compound & space group & system & theory & remark & result & experiment \\
\hline
AgAuIn2 & P-3m1 & - & GGA-PBEsol & - & lowest Γ-point phonon frequency excluding acoustic modes (imaginary reported as negative) 78.51 cm⁻¹ & - \\
H4CuO2Br2 & C2/m & - & GGA-PBEsol & not the ground state & lowest Γ-point phonon frequency excluding acoustic modes (imaginary reported as negative) -181.7 cm⁻¹ & - \\
wurtzite CdO & P63mc & +1.5% biaxial strain in the (10-10) plane & GGA-PBEsol & - & lowest Γ-point phonon frequency excluding acoustic modes (imaginary reported as negative) 53.21 cm⁻¹ & - \\
RbKS5 & Cm & - & GGA-PBEsol & - & lowest Γ-point phonon frequency excluding acoustic modes (imaginary reported as negative) 26.89 cm⁻¹; relative permittivity εr (electronic contribution, averaged over directions) 3.700; long-wavelength index of refraction (isotropic average) 1.923 & - \\
NiAs-type MgTe & P63/mmc & -1.5% biaxial strain in the (11-20) plane & GGA-PBEsol & - & lowest Γ-point phonon frequency excluding acoustic modes (imaginary reported as negative) 97.18 cm⁻¹; relative permittivity εr (electronic contribution, averaged over directions) 9.073; long-wavelength index of refraction (isotropic average) 3.012 & - \\
Ni2SiO4 spinel & - & (111) biaxial strain, ε∥ = +3%, ε⊥ = 0 & rigid-ion Morse (force field) & - & lowest Γ-point phonon frequency excluding acoustic modes (imaginary reported as negative) 126.7 cm⁻¹ & - \\
MgTiO3 & Cmcm & in the MgGeO3 lattice & GGA-PBEsol & - & lowest Γ-point phonon frequency excluding acoustic modes (imaginary reported as negative) -55.91 cm⁻¹; relative permittivity εr (electronic contribution, averaged over directions) 5.747; long-wavelength index of refraction (isotropic average) 2.397 & unstrained MgTiO3 (geikielite (hexagonal), R-3): refractive index 2.19 (mean index) \\
ZrPtSSe3 & P3m1 & +1.5% (0001) biaxial strain & r2SCAN+D3(BJ) & - & lowest Γ-point phonon frequency excluding acoustic modes (imaginary reported as negative) 27.30 cm⁻¹ & - \\
Ba2OsBiO6 & R-3 & at 1.5 GPa & HSE06 hybrid DFT & not the ground state & lowest Γ-point phonon frequency excluding acoustic modes (imaginary reported as negative) 34.79 cm⁻¹ & - \\
InAl4AsSb4 & R3m & under uniaxial strain of +1.5% in the [11-20] direction, other dimensions fixed & r2SCAN meta-GGA & - & lowest Γ-point phonon frequency excluding acoustic modes (imaginary reported as negative) 32.52 cm⁻¹ & - \\
CsBrF6 & R-3m & +0.75% (11-20) biaxial strain & GGA-PBEsol & - & lowest Γ-point phonon frequency excluding acoustic modes (imaginary reported as negative) 20.45 cm⁻¹ & - \\
Ba4CaSe5 & I4/mmm & - & r2SCAN meta-GGA & - & lowest Γ-point phonon frequency excluding acoustic modes (imaginary reported as negative) 33.63 cm⁻¹; relative permittivity εr (electronic contribution, averaged over directions) 4.829; long-wavelength index of refraction (isotropic average) 2.197; extraordinary minus ordinary refractive index 0.002 & - \\
ZnRh2NiC & P4/mmm & - & r2SCAN meta-GGA & - & lowest Γ-point phonon frequency excluding acoustic modes (imaginary reported as negative) 55.88 cm⁻¹ & - \\
CuHg2GaTe4 & I-42m & - & DFT-LDA & - & lowest Γ-point phonon frequency excluding acoustic modes (imaginary reported as negative) 34.58 cm⁻¹ & - \\
W2RuCuAl8 & P312 & - & GGA-PBEsol & - & lowest Γ-point phonon frequency excluding acoustic modes (imaginary reported as negative) 75.20 cm⁻¹ & - \\
AlB2N3 & P3m1 & - & GGA-PBEsol & - & lowest Γ-point phonon frequency excluding acoustic modes (imaginary reported as negative) 233.7 cm⁻¹; direction-averaged lattice contribution to the thermal conductivity at 300 K 117.8 W m⁻¹ K⁻¹; κL perpendicular to c at 300 K 134.1 W m⁻¹ K⁻¹; phonon thermal conductivity along the c-axis at 300 K 85.25 W m⁻¹ K⁻¹; directionally averaged lattice thermal conductivity at 300 K without isotope scattering 126.1 W m⁻¹ K⁻¹ & - \\
Au2InAlS2Se2 & C2 & -2% biaxial strain in the (010) plane & r2SCAN meta-GGA & - & lowest Γ-point phonon frequency excluding acoustic modes (imaginary reported as negative) 19.86 cm⁻¹; relative permittivity εr (electronic contribution, averaged over directions) 6.932; long-wavelength index of refraction (isotropic average) 2.633 & - \\
SnF3 & C2/m & - & r2SCAN+D3(BJ) & - & lowest Γ-point phonon frequency excluding acoustic modes (imaginary reported as negative) 39.13 cm⁻¹ & - \\
PdAg5 & Cmmm & +2.4% (100) biaxial strain & PET-MAD-S 1.6 (machine-learned potential) & - & lowest Γ-point phonon frequency excluding acoustic modes (imaginary reported as negative) 78.93 cm⁻¹ & - \\
ScPt2Sn & P4/mmm & - & PET-OMat-S (machine-learned potential) & - & lowest Γ-point phonon frequency excluding acoustic modes (imaginary reported as negative) -38.59 cm⁻¹ & - \\
Ta3Tl & P4/mmm & - & HISS & - & lowest Γ-point phonon frequency excluding acoustic modes (imaginary reported as negative) 114.2 cm⁻¹ & - \\
Ga3SbN3As & P3m1 & - & r2SCAN meta-GGA & - & lowest Γ-point phonon frequency excluding acoustic modes (imaginary reported as negative) 38.65 cm⁻¹ & - \\
HfTiAu & P4/nmm & - & r2SCAN meta-GGA & - & lowest Γ-point phonon frequency excluding acoustic modes (imaginary reported as negative) 63.03 cm⁻¹ & - \\
BaAgBiSe3 & P21/m & - & GGA-PBEsol & - & lowest Γ-point phonon frequency excluding acoustic modes (imaginary reported as negative) 31.16 cm⁻¹ & - \\